First-principles data

Calculations on Hf4InB2P (P-6m2) with r²SCAN+D3(BJ)+SOC yield a density of states within about 0.2 eV of the Fermi level of 0.471 states/eV per atom. Calculations on Ta2Co (I4/mcm) ((110) plane strained biaxially by +2%, remaining dimensions unchanged) with MS0 (remark: doubtful: the average over energy may be far from the value at the Fermi level itself, and can even change the other way) yield a density of states within about 0.2 eV of the Fermi level of 0.923 states/eV per atom. Calculations on La2ScSn2 (Immm) (same cell size and shape as La2ScGe2) with r²SCAN yield a density of states within about 0.2 eV of the Fermi level of 0.854 states/eV per atom, a Drude plasma energy (mean over directions) of 2.634 eV and a resistivity times mean free path, ρλ (mean over directions) of 24.12 10⁻¹⁶ Ω m². Calculations on Mg2Cu3In (Cmmm) with HSE06 yield a density of states within about 0.2 eV of the Fermi level of 0.171 states/eV per atom. Calculations on ordered In0.5Al1.5NAs (P3m1) (at a pressure of 5 GPa) with PBEsol yield a density of states within about 0.2 eV of the Fermi level of 0.085 states/eV per atom. With LDA, we obtain for Pd3Cu5 (Cmmm) (+2.4% strain along the [001] axis, no transverse cell relaxation) a density of states within about 0.2 eV of the Fermi level of 0.414 states/eV per atom. With HSE06, we obtain for In4Bi (P-3m1) (+0.8% strain applied along the [1-100] axis) a density of states within about 0.2 eV of the Fermi level of 0.377 states/eV per atom, an energy relative to the unstrained cell of 0.156 meV/atom and a uniaxial stress, positive in tension of 0.294 GPa. Calculations on RuIrNiAl3 (P3m1) with HSE06 yield a density of states within about 0.2 eV of the Fermi level of 0.310 states/eV per atom. Calculations on CuAu2InSb2 (P-4m2) with r²SCAN yield a density of states within about 0.2 eV of the Fermi level of 0.301 states/eV per atom, a Drude plasma energy (mean over directions) of 4.455 eV, a Drude plasma energy (in the basal plane) of 4.377 eV, a Drude plasma energy (along c) of 4.606 eV, a resistivity times mean free path, ρλ (mean over directions) of 20.56 10⁻¹⁶ Ω m² and a resistivity times mean free path, ρλ (in the basal plane) of 20.82 10⁻¹⁶ Ω m². Calculations on Ni3InN (Pm-3m) with PBEsol yield a density of states within about 0.2 eV of the Fermi level of 0.396 states/eV per atom. Calculations on Sc4Zn3Al (R-3m) with PBEsol yield a density of states within about 0.2 eV of the Fermi level of 0.805 states/eV per atom, a shear modulus (Hill average) of 48.95 GPa, a Young's modulus (Hill average) of 122.8 GPa, an elastic constant C11 of 168.8 GPa, an elastic constant C12 of 50.34 GPa and an elastic constant C13 of 29.52 GPa. Calculations on Nb3C (Cmcm) (on the lattice of V3C) with r²SCAN yield a density of states within about 0.2 eV of the Fermi level of 0.424 states/eV per atom. Calculations on VWCN (P3m1) with HSE06 yield a density of states within about 0.2 eV of the Fermi level of 0.084 states/eV per atom. Calculations on Ti2RuAgAl2 (P-6m2) with PBEsol yield a density of states within about 0.2 eV of the Fermi level of 0.604 states/eV per atom, a shear modulus (Hill average) of 47.22 GPa, a Young's modulus (Hill average) of 128.0 GPa, an elastic constant C11 of 257.4 GPa, an elastic constant C12 of 132.6 GPa and an elastic constant C13 of 90.27 GPa. With LDA, we obtain for ordered HfPtZn0.5Hg0.5 (C2/m) a density of states within about 0.2 eV of the Fermi level of 0.344 states/eV per atom. With LDA, we obtain for TiAl (P6_3/mmc) a density of states within about 0.2 eV of the Fermi level of 1.116 states/eV per atom and a mean Fermi velocity of 3.193 10⁵ m/s.